Simulation summary

## CoSi (P213), N on Si's site
GGA-PBEsol results
remark: not checked against measurements
formation energy relative to that of N's most stable site (extreme Co-rich limit, where a native defect costs no energy): 0.00 eV
formation energy relative to that of N's most stable site (extreme Si-rich limit, where a native defect costs no energy): 2.12 eV
formation energy relative to that of N's most stable site (chemical potentials midway between their two extremes): 0.24 eV

## a-Si3N4 with an areal density of 4.3 per nm² for NH2 and 4.3 per nm² for NH, reaction N-H* + Ru(EtCp)2 → N-Ru(EtCp)* + EtCpH (Ru(EtCp)2 = bis(ethylcyclopentadienyl)ruthenium) at a full inhibitor layer of butyltrihydroxysilane (bound by Si(nBu)(OH)3 + NH2* → SiC4H11O3* + NH3; 3.4 per nm²), less one molecule per cell,, 1.16 nm² cell
HSE06-D3(BJ)//r²SCAN+rVV10 results
remark: not checked against measurements; an unconfirmed saddle; its edge-sharing tetrahedra may be unusually reactive; one patch of a glass that a learned potential made; the reference layer relaxed to a lower form; the slab has a lower form
transition-state energy (relative to the separated reactants): 2.60 eV
activation barrier (from the adsorbed state): 3.89 eV
shift of the transition-state energy by the inhibitor (inhibited less uninhibited surface, each at its best site): 0.93 eV

## gas-phase dissociative electron attachment e⁻ + 4-FC6H4NH2 → C6H4F (SMILES Fc1cc[c]cc1) + NH2⁻, parent molecule: 4-fluoroaniline
PBE0-D3(BJ)//ωB97X-D3(BJ) results
remark: not checked against measurements
thermochemical threshold energy at 0 K: 3.85 eV

## an antiparallel bilayer of SnSe2 sliding from AbC AcB to AbC BaC stacking, under a vertical pressure of 4 GPa, sites lettered from the bottom, anions in capitals
r²SCAN+rVV10 results
remark: this method missed its lab check
width of a shear domain wall (Frenkel-Kontorova model): 2.04 nm

## a-InGaZnO (In:Ga:Zn = 2:2:1), O atom (bonded to 2 In and 1 Zn at 2.06 to 2.13 Å), defect-free, quenched sample 3
LAK on r²SCAN geometries results
remark: such values missed their lab check; a learned potential made the glass
quadrupole coupling C_Q of ¹⁷O: 5.68 MHz

## IrSn4 (Ccce), r2SCAN structure, axes c < a < b
LAK results
ballistic conductance per area (across the (001) plane): 0.362 ×10¹⁵ S/m²
ballistic conductance per area (across the (100) plane): 0.371 ×10¹⁵ S/m²
ballistic conductance per area (across the (010) plane): 0.279 ×10¹⁵ S/m²
ballistic conductance per area (across the (110) plane): 0.374 ×10¹⁵ S/m²
ballistic conductance per area (across the (101) plane): 0.387 ×10¹⁵ S/m²
ballistic conductance per area (across the (011) plane): 0.368 ×10¹⁵ S/m²

## Au at the Σ9 (114)[1-10] symmetric tilt grain boundary in bcc Mo, one solute atom per 0.84 nm²
RPBE results
remark: only its sign in r2SCAN was checked against measurements
Rice-Wang change in the work of separation per solute atom (negative if embrittling) (solute at its most stable site on either fracture surface): -1.30 eV

## gaseous InO(OH), name: hydroxooxoindium
binary-encounter-Bethe (BEB) theory on Hartree-Fock orbitals with an ωB97M-V threshold results
remark: not checked against measurements
total electron-impact ionization cross section at 70 eV: 7.66 Å²
total electron-impact ionization cross section at 100 eV: 7.77 Å²
total electron-impact ionization cross section at 200 eV: 6.69 Å²
total electron-impact ionization cross section at 500 eV: 4.25 Å²
total electron-impact ionization cross section at 1000 eV: 2.67 Å²